Simulation summary

RhCuZnIn in F-43m by DFT (r2SCAN) => mean atomic volume 14.8 A^3/atom
Cr(NH$_3$)$_3$Br$_3$ in P$\bar{1}$ by r²SCAN+U+rVV10 => hull distance 0.0 meV atom⁻¹, ρ$_{calc}$ 2.91 g/cc
C8H6AgN3 in No. 14 by r²SCAN+rVV10 => Bader volume averaged over Ag sites 22.3 Å³, Bader volume averaged over C sites 9.7 Å³, Bader volume averaged over N sites 13.4 Å³, Bader volume averaged over H sites 6.3 Å³
Ac$_4$SiS$_3$ in I4/mmm by r²SCAN+rVV10 => volume-specific absorption cross-section σ$_{abs}$/V of a small sphere in H₂O (400–700 nm) 22 μm²/μm³, volume-specific absorption cross-section σ$_{abs}$/V of a small sphere in H₂O (700–1350 nm) 18 μm²/μm³